Calculated properties

According to rMS-RPBEl, a neutral C vacancy (next to 6 Ti) in TaTi3C4 [Pm-3m] (32-atom cell) has an average DOS within approximately ±0.4 eV of the Fermi level of 0.266 states/eV per atom. According to r2SCAN+SOC, Hf3C2Si [P63/mmc] has an average DOS within approximately ±0.4 eV of the Fermi level of 0.255 states/eV per atom. According to SOGGA, Ga2LaY [P4/mmm] has an average DOS within approximately ±0.4 eV of the Fermi level of 0.541 states/eV per atom. According to HSE06+D3(BJ), I substituting for S (IS) (next to 1 Mo and 2 Nb) in Mo2NbReS8 [Pmm2] (1/16 substitution) has an average DOS within approximately ±0.4 eV of the Fermi level of 0.189 states/eV per atom. According to PBEsol, the neutral O vacancy (VO) in CaO4Rh3 [Pm-3n] (32-atom supercell) (remark: doubtful: the average over energy may be far from the value at the Fermi level itself, and can even change the other way) has an average DOS within approximately ±0.4 eV of the Fermi level of 0.847 states/eV per atom. At the BLYP level, Pd substituting for Ir (PdIr) in CuIr2Ta [I4/mmm] (1/16 substitution) shows an average DOS within approximately ±0.4 eV of the Fermi level of 0.515 states/eV per atom. At the GAM level, a neutral Al vacancy in W5AlN6 [P3m1] (48-atom cell) shows an average DOS within approximately ±0.4 eV of the Fermi level of 0.555 states/eV per atom. According to TM, PtSbSe [P3m1] has an average DOS within approximately ±0.4 eV of the Fermi level of 0.439 states/eV per atom. At the HSE06 level, a neutral Na vacancy (site 1 of 2) in NaPd3Si2 [Imm2] (36-atom cell) shows an average DOS within approximately ±0.4 eV of the Fermi level of 0.181 states/eV per atom. At the PBEsol level, the neutral C vacancy (VC) (site 1 of 4) in ordered Ge1.75Si0.25C [P3m1] (36-atom supercell) shows an average DOS within approximately ±0.4 eV of the Fermi level of 0.154 states/eV per atom. At the HSE06+D3(BJ) level, S7SeSn3Ta [P3m1] shows an average DOS within approximately ±0.4 eV of the Fermi level of 0.152 states/eV per atom. At the rev-vdW-DF2 level, Cd substituting for Si in Hf2Si [I4/mcm] (25% Cd) shows an average DOS within approximately ±0.4 eV of the Fermi level of 0.667 states/eV per atom.